First-principles data

* Fe2Hf3Se4Ti3Zr6 (P31m): HSEsol (remark: doubtful: it includes the strain energy of another functional's geometry) mixing energy relative to Hf3Zr3FeSe2 and Zr3Ti3FeSe2 in the P31m structure 41.13 meV per atom
* FeHf2Se2TiZr3 (Cm): HSEsol (remark: doubtful: it includes the strain energy of another functional's geometry) mixing energy relative to Hf3Zr3FeSe2 and Zr3Ti3FeSe2 in the P31m structure 29.91 meV per atom